DFT results

We ran r2SCAN+rVV10 on the BaF₂ (110)/Sn (100) interface (remark: this method failed a lab check: a work of adhesion's change between two substrates) and found that its work of separation is 0.31 J/m², its work of adhesion (at most twice the metal's surface energy) is 0.31 J/m² and its contact angle is 118 degrees.

When a PtTe₂ (0001)/TiSb₂ (112) stack is calculated with r2SCAN+rVV10, the work of separation is 0.75 J/m², the shortest distance across is 2.82 Å and the contact potential is 0.00 eV.

When orthorhombic BaTiO₃ (010) on top of RuSi (110) is calculated with r2SCAN+rVV10 with HSE06 band edges, the valence offset (film less substrate) is -3.14 eV and the conduction offset (film less substrate) is -0.32 eV.

We ran HSE06 with spin–orbit coupling on the Al₀.₁₈₇₅Ga₀.₈₁₂₅As₀.₈₇₅P₀.₁₂₅–Ge heterointerface (substrate: GaAs(110)) (remark: this method failed a lab check: barrier for electrons) and found that its electron barrier from the first layer into the second is -0.162 eV.

When an Ir (110)/La₂Hf₂O₇ (110) stack is calculated with r2SCAN+rVV10 (remark: this method failed a lab check: work of separation), the work of separation is 1.49 J/m².

We ran r2SCAN+rVV10 on a BaZrO₃ (100) (distorted by relaxation)/Pt (100) stack (remark: an idealized interface; this method failed its lab check) and found that its inverse interface capacitance with frozen ions is -1.3 m²/F and its added equivalent oxide thickness with frozen ions is -0.4 Å.

We ran r2SCAN+rVV10 with HSE06 band edges on Cu₃VS₄ (100) on top of MnSe (100) and found that its valence offset (film less substrate) is -0.92 eV and its conduction offset (film less substrate) is -1.12 eV.

When a Pd (100)/ScNiBi (100) stack is calculated with r2SCAN+rVV10, the shortest distance across is 2.45 Å and the interface dipole is 1.42 eV.

We ran r2SCAN+rVV10 on a CeO₂ (110)/orthorhombic BaTiO₃ (010) stack and found that its work of separation is 1.36 J/m², its shortest distance across is 2.26 Å and its interface dipole is -0.66 eV.

We ran r2SCAN+rVV10 on the HfSi₂ (101)/Nb (110) interface and found that its spacing is 1.69 Å.

When a HoHg (110)/CdCN₂ (01-12) stack is calculated with r2SCAN+rVV10, the shortest distance across is 2.29 Å and the interface dipole is 0.41 eV.

We ran r²SCAN on the LaZn₅/Ge (111) metal-semiconductor junction and found that its interface energy is 0.36 J/m².

When cubic HfO₂ (110) on top of InP (110) is calculated with r2SCAN+rVV10 with HSE06 band edges, the valence offset (film less substrate) is -2.94 eV and the conduction offset (film less substrate) is 1.11 eV.

We ran r²SCAN on the interface between crystalline Re₃Mg and a-HfO₂, with 2 O/nm² at the interface (remark: a learned potential made the glass) and found that its work function of the parted electrode is 4.573 eV and its unrelaxed work of separation is 3.588 J/m².

When an Ag₂SeO₄ (111)/CaIn₂P₂ (0001) stack is calculated with r2SCAN+rVV10, the work of separation is 1.20 J/m², the shortest distance across is 2.24 Å and the interface dipole is 0.30 eV.

We ran r2SCAN+rVV10 on Pm-3m LuPd(100) on Pca21 ZrO2(100) (remark: this method failed a lab check: work of separation) and found that its work of separation is 2.32 J/m².